Calculated properties

When AlSe (R3m) is calculated with HSE06 hybrid DFT, the calculated E_g (direct) is 3.32 eV, the calculated SOC-corrected band gap is 2.40 eV, the D_calc is 3.14 g cm⁻³ and the energy relative to competing phases is -11 meV per atom.
When Ca2La2O5 (Cmce) is calculated with HSE06 hybrid DFT, the calculated E_g (direct) is 4.98 eV, the calculated SOC-corrected band gap is 4.95 eV, the D_calc is 5.48 g cm⁻³ and the energy relative to competing phases is 159 meV per atom.
When Ba5Bi3O (Fmmm) is calculated with HSE06 hybrid DFT, the calculated E_g (direct) is 0.73 eV, the D_calc is 6.26 g cm⁻³ and the energy relative to competing phases is -2 meV per atom.
We ran HSE06 hybrid DFT on ZrSiO4 (I41/amd) and found that its calculated E_g (direct) is 6.79 eV and its calculated SOC-corrected band gap is 6.49 eV. When it is measured, the band gap is 6.5 eV (body-centred tetragonal, approximate).
We ran HSE06 hybrid DFT on Ba(ClO4)2 (barium perchlorate) (Fddd) and found that its calculated E_g (direct) is 8.12 eV.
When SrB2O4 (strontium metaborate) (Pbcn) is calculated with HSE06 hybrid DFT, the calculated E_g (direct) is 6.94 eV and the calculated SOC-corrected band gap is 6.84 eV.
We ran HSEsol on Ca3MoO6 (P2_1/c) and found that its calculated E_g (direct) is 4.13 eV, its calculated SOC-corrected band gap is 3.90 eV, its D_calc is 4.17 g cm⁻³ and its energy relative to competing phases is 13 meV per atom.
When SiSe2 (silicon diselenide) (P-3m1) is calculated with HSE06+D3, the calculated E_g (direct) is 1.90 eV, the D_calc is 5.11 g cm⁻³ and the energy relative to competing phases is 53 meV per atom. Experimentally, SiSe2 (phase not stated) has a density of 3.665 g/cm³.